We ran GGA-PBEsol on the (100) face of tetragonal CsCo2S2 (space group I4/mmm) (3.7 Å film) and found that its surface energy is 0.68 J/m2. When copper-site bismuth (Bi_Cu) in orthorhombic distrontium copper trioxide (space group Immm) (1 in 5) is calculated with N12 (remark: doubtful: the average over energy may be far from the value at the Fermi level itself, and can even change the other way), the density of states within about 0.4 eV of the Fermi level is 0.161 states/eV per atom. When tetragonal Ta5Mo4Co (space group P4/mmm) is calculated with MACE-MPA-0 (machine-learned potential) (remark: without LO-TO splitting), the top optical phonon is 226 cm-1. When Ta5RhPt4 (space group P4/mmm) is calculated with AM05 (remark: doubtful: it includes the strain energy of another functional's geometry), the energy of formation is -0.62 eV/atom. We ran GGA-PBEsol on orthorhombic Na2SnI2Cl2 (space group Cmmm) and found that its mean electron mass is 0.47 m_e. In experiments on CaF2 (Fm-3m), the surface energy is 0.45 J/m² (experimental). When the (311) surface of CaF2 (space group Fm-3m) (8.2 Å film) is calculated with HSEsol (remark: doubtful: it includes the strain energy of another functional's geometry), the surface energy is 1.05 J/m2. When the (0001) face of hexagonal Mg3YZn3 (space group P63/m) (11.4 Å film) is calculated with PET-OMat-S (machine-learned potential), the surface energy is 0.86 J/m2. When the (11-20) face of rhombohedral WCo (space group R-3m) (4.0 Å film) is calculated with HSE (remark: doubtful: it includes the strain energy of another functional's geometry), the surface energy is 2.68 J/m2.